[transition-state theory on HSE06-D3(BJ)//r²SCAN+rVV10] methylated amorphous SiO₂ with 2.8 Si-CH₃/nm² and 1.4 OH/nm² (model of SiOCH), hydridodimethylaluminium adsorbed on a full inhibitor layer of (dimethylamino)trimethylsilane (bound by SiMe3(NMe2) + H* → SiC3H9* + C2H7N; 0.7 per nm²), simulation cell cross-section 1.45 nm² (remark: not checked against measurements; one patch of a glass that a learned potential made; the slab may have a lower form; with estimated vibrations): Arrhenius activation energy of molecular desorption at 250 °C = 0.84 eV, log10 of the rate coefficient for molecular desorption in s⁻¹ at 150 °C = 8.9, log10 of the rate coefficient for molecular desorption in s⁻¹ at 250 °C = 10.9, log10 of the rate coefficient for molecular desorption in s⁻¹ at 350 °C = 12.2
[HSE06-D3(BJ)//r²SCAN+rVV10] wurtzite CoO(0001) with 5.7 bridging OH per nm² (a model of native cobalt oxide), reaction [C4H10O3P]* + Ru(tmm)(CO)3 → [C4H10O3P]Ru(tmm)(CO)2* + CO (Ru(tmm)(CO)3 = tricarbonyl(trimethylenemethane)ruthenium) at a full inhibitor layer of butylphosphonic acid (bound by BuPO3H2 → PC4H10O3* + H*; 2.8 per nm²), simulation cell cross-section 1.40 nm² (remark: not checked against measurements): reaction energy to the adsorbed products, relative to the separated reactants = 0.89 eV, ΔE_rxn (separated reactants → separated products) = 0.80 eV